DFT results

Ba2GeAl in R3m, #160 | vdW-DF3-opt2 | density of states within about 0.2 eV of the Fermi level: 0.880 states/eV per atom | mean Fermi velocity: 2.985 10⁵ m/s
Mo, +3% [001] uniaxial strain, lateral dimensions fixed | PBEsol | resistivity times mean free path, ρλ (in the basal plane): 6.118 10⁻¹⁶ Ω m² | resistivity times mean free path, ρλ (along c): 6.162 10⁻¹⁶ Ω m² | energy relative to the unstrained cell: 20.97 meV/atom | uniaxial stress, positive in tension: 13.64 GPa
Cd4SbAsI2 in I-4 | HSE06 (remark: without LO-TO splitting) | highest zone-center phonon frequency: 232 cm-1
InScY2N4 in Cmmm, #65 | SevenNet-l3i5 (machine-learned potential) (remark: without LO-TO splitting) | highest zone-center phonon frequency: 575 cm-1
Al3Fe4 in I4/mmm, #139, +1.5% uniaxial deformation along [001] | HSE06 | density of states within about 0.2 eV of the Fermi level: 0.263 states/eV per atom | spin polarisation near the Fermi level: -19.09 % | largest spin moment on one atom: 3.017 μB | energy relative to the unstrained cell: 1.212 meV/atom | uniaxial stress, positive in tension: 1.658 GPa
MoCs2OF5 in I4mm, #107 | HSE06 (remark: without LO-TO splitting) | highest zone-center phonon frequency: 990 cm-1
Cu3Au-type InNi3, +1% uniaxial deformation along [110] | MACE-MPA-0 (machine-learned potential) | lowest optical phonon at the zone centre (negative if imaginary): 114.7 cm⁻¹
Na2K2SSe in P4mm, #99 | PET-OMat-S (machine-learned potential) | lowest optical phonon at the zone centre (negative if imaginary): 74.50 cm⁻¹
InGa2AlSb4 in R3m | MGGAC | mean electron effective mass: 0.16 m_e
Sn3Pd2 in P-3m1, #164 | MACE-MPA-0 (machine-learned potential) | elastic constant C44: 18.64 GPa | Poisson's ratio (Hill average): 0.414 | longitudinal speed of sound in a polycrystal: 3.257 km/s | transverse speed of sound in a polycrystal: 1.246 km/s | elastic Debye temperature: 150.2 K
mazorite (Ba3P2O8) | r²SCAN | lowest optical phonon at the zone centre (negative if imaginary): 66.84 cm⁻¹ | mean electronic relative permittivity: 3.111 | long-wavelength refractive index (mean over directions): 1.764 | birefringence (extraordinary less ordinary index): -0.006; vs observed: refractive index = 1.645 (at 589 nm, greatest principal value)
LiGeP in R3m | PBEsol | formation energy: -0.33 eV/atom
La5Ag in P4/mmm, +3% biaxial strain in the (110) plane, other dimensions held | HSE12s | lowest optical phonon at the zone centre (negative if imaginary): 39.08 cm⁻¹
Cd2Mg2S3Se in R3m | r²SCAN+D4 | volume: 24.6 Å³/atom
RuScMg in P-62m, #189 | vdW-DF3-opt1 | volume: 17.4 Å³/atom
alpha-CaF2 | GLLB-SC | calculated smallest direct gap: 13.24 eV; vs observed: smallest direct gap = 11.7 eV (fluorite, single crystal, Γ15-Γ1 interband transition, above exciton peak, reflection spectra)
beta-MoSi2 in P6222, #180, (10-10) in-plane biaxial strain of -2.4% | B1WC | calculated smallest direct gap: 1.131 eV
BaLi4As2 in R-3m, #166 | PET-OMAD-S (machine-learned potential) | volume: 20.2 Å³/atom
V5ZrO3 in P31m, #157 | PET-OMat-S (machine-learned potential) | lowest optical phonon at the zone centre (negative if imaginary): -31.79 cm⁻¹
SrLiAs in P4/nmm, #129, keeping the LiSrP lattice | DD-r²SCANH | calculated smallest direct gap: 1.414 eV
CSi11 in P-4m2, #115 | TPSS | density of states within about 0.4 eV of the Fermi level: 0.053 states/eV per atom
Al6P5As in P-4m2, #115, -0.8% uniaxial deformation along [001] | r²SCAN | mean transverse strain: 0.264 %
Sr2Si3Al in P-6m2, #187 | HSE06 | elastic constant C44: 41.65 GPa | Poisson's ratio (Hill average): 0.254 | longitudinal speed of sound in a polycrystal: 5.257 km/s | transverse speed of sound in a polycrystal: 3.019 km/s | elastic Debye temperature: 347.3 K
AlCr2B in P63/mmc, #194, -1.6% uniaxial deformation along [11-20] | SevenNet-0 (machine-learned potential) (remark: without LO-TO splitting) | highest zone-center phonon frequency: 883 cm-1
In2C3N6 in C2/m, #12, +1.5% uniaxial deformation along [100] | HSE06 | volume: 11.7 Å³/atom
Hg2Cd3Se5 in R3m, #160 | vdW-DF3-opt2 | volume: 29.4 Å³/atom
Ag2Te2Se in C2/m, #12 | PBEsol (remark: without LO-TO splitting) | highest zone-center phonon frequency: 169 cm-1
InCuTe2 in R3m, #160 | rev-vdW-DF2 | formation energy: -0.27 eV/atom; vs observed: InCuTe2 (I-42d): formation enthalpy = -107.1 kJ/mol
MoHfB4 in Immm, #71 | r²SCAN+D3(BJ)-ATM+SOC | formation energy: -0.70 eV/atom
Ca2CdZnTe2Se2 in Pmm2 | WC | calculated smallest direct gap: 1.006 eV
Zn4BeSSe4 in R3m, #160 | PET-OMat-S (machine-learned potential) | formation energy: -0.72 eV/atom
Zn4BeS5 in I-4m2, #119 | PET-OMAD-S+D3(BJ) (machine-learned potential) | bulk modulus: 85 GPa